First-principles data

We ran CCSD(T)//ωB97X-D3(BJ) on the gas-phase dissociative electron attachment e⁻ + Cu(NEtMe) → Cu⁻ + NEtMe (remark: not checked against measurements) and found that its minimum energy thermochemically required for the reaction at 0 K is 0.93 eV.